Simulation summary

Fe$_4$SiCl$_{12}$F$_4$ (space group F$\bar{4}$3m) / the RPA on the spins' coupling (on r2SCAN+U's orbitals) / energy of antiparallel relative to parallel spins in the random phase approximation -83 meV per magnetic atom / single-anion-mediated magnetic coupling from the RPA -20.7 meV
double perovskite lanthanum nickel manganite (space group P2$_1$/c) / the RPA on the spins' coupling (on r2SCAN+U's orbitals) / energy of antiparallel relative to parallel spins in the random phase approximation 23 meV per magnetic atom / single-anion-mediated magnetic coupling from the RPA 11.5 meV
Ni$_2$Mo$_2$Cl$_{11}$ (space group P$\bar{1}$) / the RPA on the spins' coupling (on r2SCAN+U's orbitals) / energy of antiparallel relative to parallel spins in the random phase approximation -76 meV per magnetic atom
Cu$_8$Fe$_2$O$_7$ (space group C2) / the RPA on the spins' coupling (on r2SCAN+U's orbitals) / energy of antiparallel relative to parallel spins in the random phase approximation -248 meV per magnetic atom
Sr$_2$Cu$_3$O$_5$ (space group Cmmm) / the RPA on the spins' coupling (on r2SCAN+U's orbitals) / energy of antiparallel relative to parallel spins in the random phase approximation -193 meV per magnetic atom
CoF$_3$ (cobalt trifluoride) (space group Pnma) / the RPA on the spins' coupling (on r2SCAN+U's orbitals) / energy of antiparallel relative to parallel spins in the random phase approximation -109 meV per magnetic atom / single-anion-mediated magnetic coupling from the RPA -18.2 meV
CaCuO2 (space group Cmcm) / the RPA on the spins' coupling (on r2SCAN+U's orbitals) / energy of antiparallel relative to parallel spins in the random phase approximation -134 meV per magnetic atom
Cr$_2$Mo$_4$O$_9$ (space group P$\bar{3}$c1) / the RPA on the spins' coupling (on r2SCAN+U's orbitals) / energy of antiparallel relative to parallel spins in the random phase approximation -354 meV per magnetic atom
InCrMo$_2$O$_6$ (space group R3) / the RPA on the spins' coupling (on r2SCAN+U's orbitals) / energy of antiparallel relative to parallel spins in the random phase approximation -182 meV per magnetic atom
Fe$_9$F$_{31}$ (space group P1) / the RPA on the spins' coupling (on r2SCAN+U's orbitals) / energy of antiparallel relative to parallel spins in the random phase approximation -99 meV per magnetic atom
FeF$_3$ (iron(III) fluoride) (space group P6$_3$/m) / the RPA on the spins' coupling (on r2SCAN+U's orbitals) / energy of antiparallel relative to parallel spins in the random phase approximation -60 meV per magnetic atom / single-anion-mediated magnetic coupling from the RPA -15.0 meV
NaYVO$_4$ (space group P$\bar{4}$2$_1$m) / the RPA on the spins' coupling (on r2SCAN+U's orbitals) / energy of antiparallel relative to parallel spins in the random phase approximation -45 meV per magnetic atom
Sr$_2$CoO$_3$Br (space group P2$_1$/m) / the RPA on the spins' coupling (on r2SCAN+U's orbitals) / energy of antiparallel relative to parallel spins in the random phase approximation -210 meV per magnetic atom
TiV$_2$O$_4$ (space group P$\bar{3}$m1) / the RPA on the spins' coupling (on r2SCAN+U's orbitals) / energy of antiparallel relative to parallel spins in the random phase approximation -241 meV per magnetic atom
ZnAlCrO$_4$ (space group Imma) / the RPA on the spins' coupling (on r2SCAN+U's orbitals) / energy of antiparallel relative to parallel spins in the random phase approximation -16 meV per magnetic atom